With GGA-PBEsol, we obtain for Ba₂AgAuO₄ (C2/m) a lowest ω_opt(Γ) (< 0 if imaginary) of 42.28 cm-1.
With r2SCAN+D3(BJ), we obtain for BaYF₅ (P4/mmm) ((001) biaxial strain, ε∥ = -2.25%, ε⊥ = 0) a lowest ω_opt(Γ) (< 0 if imaginary) of 104.6 cm-1, a mean clamped-ion dielectric constant of 2.597, an orientationally averaged refractive index in the long-wavelength limit of 1.611 and a birefringence (ne − no) of -0.021.
Calculations on TiNb₂Pt (Ama2) with PET-OMAD-S (machine-learned potential) yield a lowest ω_opt(Γ) (< 0 if imaginary) of 100.3 cm-1.
Calculations on MoIr3 (P63/mmc) (+0.75% biaxial strain in the (0001) plane) with GGA-PBEsol yield a lowest ω_opt(Γ) (< 0 if imaginary) of 101.1 cm-1.
Calculations on Al₄Sb₃As (R-3m) with HSE yield a lowest ω_opt(Γ) (< 0 if imaginary) of 45.94 cm-1.
With SevenNet-l3i5 (machine-learned potential), we obtain for TaNbRu (Fmmm) a lowest ω_opt(Γ) (< 0 if imaginary) of 63.12 cm-1.
Calculations on Cd₅S₃Se₂ (I-4m2) (under uniaxial strain of -2% in the [001] direction) with Stillinger-Weber (force field) yield a lowest ω_opt(Γ) (< 0 if imaginary) of 62.77 cm-1.
Calculations on Ca₂Au₃Ga (Pmm2) with GGA-PBEsol yield a lowest ω_opt(Γ) (< 0 if imaginary) of 47.79 cm-1.